## Mg3BN3 (P63/mmc)
r2SCAN+rVV10 results
density ρ: 2.43 g/cc
signed distance to the hull of all other phases (positive above): 23 meV/atom
energy of cohesion: 4.80 eV/atom
experiment: density 2.39 g/cm³ (hexagonal, Mg3BN3(I), low-pressure phase)

## Tl3AlF6 (C2/m)
r2SCAN+rVV10 results
density ρ: 7.50 g/cc
signed distance to the hull of all other phases (positive above): -16 meV/atom
energy of cohesion: 4.36 eV/atom

## Si2As2S (Cc)
r2SCAN+rVV10 results
density ρ: 3.64 g/cc
signed distance to the hull of all other phases (positive above): 47 meV/atom
energy of cohesion: 4.02 eV/atom

## SrNi2 (Fd-3m, No. 227)
r2SCAN meta-GGA results
density ρ: 6.85 g/cc
energy of cohesion: 3.60 eV/atom
electronic density of states at the Fermi level N(EF): 0.83 per eV per atom

## Ni6Si2B (P-62m, No. 189)
r2SCAN meta-GGA results
density ρ: 7.74 g/cc
signed distance to the hull of all other phases (positive above): -16 meV/atom
energy of cohesion: 5.27 eV/atom
electronic density of states at the Fermi level N(EF): 0.41 per eV per atom

## beta-lithium stannate
r2SCAN meta-GGA results
density ρ: 5.03 g/cc
signed distance to the hull of all other phases (positive above): -48 meV/atom
energy of cohesion: 4.53 eV/atom
experiment: density 4.98 g/cm³ (β, single crystal, X-ray density, X-ray diffraction)

## Cs3ScICl5 (P21/m)
r2SCAN+rVV10 results
density ρ: 3.35 g/cc
signed distance to the hull of all other phases (positive above): 48 meV/atom
energy of cohesion: 3.77 eV/atom

## UTaO5F (P-1, No. 2)
r2SCAN meta-GGA results
density ρ: 7.10 g/cc
energy of cohesion: 6.79 eV/atom

## PdAl12 (Cmmm, No. 65)
r2SCAN meta-GGA results
density ρ: 3.37 g/cc
signed distance to the hull of all other phases (positive above): 38 meV/atom
energy of cohesion: 3.75 eV/atom
electronic density of states at the Fermi level N(EF): 0.33 per eV per atom

## La5P4Se (Immm, No. 71)
r2SCAN+rVV10 results
density ρ: 5.38 g/cc
signed distance to the hull of all other phases (positive above): 3 meV/atom
energy of cohesion: 5.77 eV/atom
electronic density of states at the Fermi level N(EF): 0.22 per eV per atom

## CuPN2 (I-42d, No. 122)
r2SCAN meta-GGA results
density ρ: 5.32 g/cc
signed distance to the hull of all other phases (positive above): 16 meV/atom
energy of cohesion: 4.48 eV/atom

## ReTeS (F-43m, No. 216)
r2SCAN meta-GGA results
density ρ: 8.83 g/cc
energy of cohesion: 4.64 eV/atom

## K3CuO (Pm-3m)
r2SCAN+rVV10 results
density ρ: 2.29 g/cc
signed distance to the hull of all other phases (positive above): 274 meV/atom
energy of cohesion: 2.41 eV/atom

## TlGaF4 (C2/c, No. 15)
r2SCAN+rVV10 results
density ρ: 6.88 g/cc
signed distance to the hull of all other phases (positive above): -34 meV/atom
energy of cohesion: 4.16 eV/atom

## Li5O2(OH) (Cm, No. 8)
r2SCAN meta-GGA results
density ρ: 1.90 g/cc
energy of cohesion: 3.92 eV/atom

## Th16As2O29 (I-42m, No. 121), no spin
r2SCAN meta-GGA results
density ρ: 9.56 g/cc
energy of cohesion: 7.74 eV/atom

## NaRuRhP2 (I-4m2)
r2SCAN+rVV10 results
density ρ: 6.25 g/cc
energy of cohesion: 4.90 eV/atom
electronic density of states at the Fermi level N(EF): 0.253 per eV per atom

## Li2PdCl6 (C2/m, No. 12)
vdW-DF-cx results
density ρ: 2.88 g/cc
signed distance to the hull of all other phases (positive above): -48 meV/atom

## FeGa2 (I4/mmm, No. 139)
r2SCAN meta-GGA results
density ρ: 8.06 g/cc
signed distance to the hull of all other phases (positive above): 157 meV/atom
energy of cohesion: 3.40 eV/atom
electronic density of states at the Fermi level N(EF): 0.05 per eV per atom

## 2H-TaS2 (P63/mmc)
r2SCAN+rVV10 results
density ρ: 6.96 g/cc
energy of cohesion: 6.05 eV/atom
experiment: density 6.86 g/cm³ (hexagonal); TaS2 (phase not stated): cohesive energy 5.87 eV per atom

## niobium dioxide bromide (Cmcm, No. 63)
r2SCAN+rVV10 results
density ρ: 4.97 g/cc
signed distance to the hull of all other phases (positive above): 5 meV/atom
energy of cohesion: 5.86 eV/atom

## Ti2SnN (P6_3/mmc, No. 194)
r2SCAN meta-GGA results
density ρ: 6.54 g/cc
energy of cohesion: 5.51 eV/atom
electronic density of states at the Fermi level N(EF): 0.717 per eV per atom

## Be2PoTe (I-42d)
r2SCAN+rVV10 results
density ρ: 6.23 g/cc
signed distance to the hull of all other phases (positive above): 2 meV/atom
energy of cohesion: 3.47 eV/atom

## TiMoRu2P2 (P2_1/m, No. 11)
GGA-PBEsol results
density ρ: 8.45 g/cc
electronic density of states at the Fermi level N(EF): 0.67 per eV per atom